Hf3Zr3C4N2 (space group P-3m1), neutral Hf vacancy (next to 6 C), 36-atom cell, from the pure elements; OFR2 (remark: doubtful: it includes the strain energy of another functional's geometry); defect formation energy 8.2 eV
RbLiHgF6 (space group P312), neutral F self-interstitial, 27-atom cell, from the pure elements; GGA-PBEsol; defect formation energy -0.2 eV
ScHf2Pt2 (space group P4/mbm), neutral Pt vacancy, 30-atom cell, from the pure elements; HSE (remark: doubtful: it includes the strain energy of another functional's geometry); defect formation energy 3.6 eV
SnPtSe4 (space group P-3m1), neutral Pt vacancy, 48-atom cell, from the pure elements; rVV10; defect formation energy 2.9 eV
Ge3Sb2SeTe5 (space group Cm), neutral Ge vacancy (site 1 of 3), 33-atom cell, from the pure elements; HSE (remark: doubtful: it includes the strain energy of another functional's geometry); defect formation energy 0.3 eV
Ba2Au4Ga3Sn (space group P-4m2), neutral Au vacancy (site 3 of 3), 30-atom cell, from the pure elements; HSE (remark: doubtful: it includes the strain energy of another functional's geometry); defect formation energy 1.7 eV
CaLaAuGe (space group F-43m), neutral Ge self-interstitial, 32-atom cell, from the pure elements; r²SCAN+SOC (remark: doubtful: it includes the strain energy of another functional's geometry); defect formation energy 1.6 eV
Ba2RuAlO6 (space group R-3m), neutral Ru on the Al site (site 2 of 2), 40-atom cell, from the pure elements; r²SCAN (remark: not the ground state; doubtful); defect formation energy 5.4 eV
Fr2TlTaO4 (space group Imm2), neutral O vacancy (5-fold site), 32-atom cell, from the pure elements; r²SCAN (remark: doubtful: the cell isn't fully relaxed); defect formation energy 5.5 eV
Mg6SiO8 (space group Fm-3m), neutral Si-on-Mg antisite, 60-atom cell, from the pure elements; SevenNet-l3i5 (machine-learned potential) (remark: doubtful); defect formation energy 5.3 eV
Ni4Ag3In3 (space group P-3m1), neutral Ni self-interstitial, 30-atom cell, from the pure elements; GGA-PBEsol; defect formation energy -0.4 eV
Heusler HfCu2Al (space group Fm-3m), neutral Cu-on-Al antisite, 32-atom cell, from the pure elements; PET-OMat-S (machine-learned potential); defect formation energy 0.6 eV
TaMo3Se7Te (space group P3m1), neutral Mo vacancy (site 1 of 3), 36-atom cell, from the pure elements; r²SCAN+SOC (remark: doubtful: it includes the strain energy of another functional's geometry); defect formation energy 4.0 eV
Pd4CuAl3 (space group P4/mmm), neutral Pd on the Al site (14-fold site), 32-atom cell, from the pure elements; GGA-PBEsol; defect formation energy 1.3 eV
Sc2Cu2Bi (space group P4/mbm), neutral Sc vacancy, 30-atom cell, from the pure elements; r²SCAN+rVV10; defect formation energy 3.1 eV
IrGe2 (space group Fm-3m), neutral Ir vacancy, 24-atom cell, Ge-rich; HSE (remark: doubtful: it includes the strain energy of another functional's geometry); defect formation energy 1.4 eV
Au9Ag2Sn (space group P4/mmm), neutral Sn-on-Ag antisite, 24-atom cell, from the pure elements; r²SCAN (remark: doubtful); defect formation energy 0.3 eV
Zr2Ta3WC6 (space group P-3m1), neutral Zr vacancy, 36-atom cell, from the pure elements; r²SCAN; defect formation energy 5.8 eV
Fe3Ni4Ga (space group I4/mmm), neutral Ga vacancy, 32-atom cell, from the pure elements; r²SCAN; defect formation energy 2.0 eV
ThCdNAs (space group R-3m), neutral As vacancy, 32-atom cell, from the pure elements; HSE (remark: doubtful: it includes the strain energy of another functional's geometry); defect formation energy 1.9 eV
ordered In0.75Ga0.25Sb (space group C2), neutral Sb vacancy (site 2 of 2), 24-atom cell, from the pure elements; HSE (remark: doubtful: it includes the strain energy of another functional's geometry); defect formation energy 0.7 eV
Mg6CdZnO8 (space group Cmmm), neutral H interstitial defect, 32-atom cell, from the pure elements; PBEsol+D3 (remark: doubtful: it includes the strain energy of another functional's geometry); defect formation energy 2.3 eV
LaY4Se5 (space group R-3m), neutral Se self-interstitial, 30-atom cell, from the pure elements; LDA (remark: doubtful: it includes the strain energy of another functional's geometry); defect formation energy 0.3 eV
Ga2BiSbO8 (space group Cmmm), neutral Ga vacancy, 48-atom cell, from the pure elements; r²SCAN; defect formation energy 11.0 eV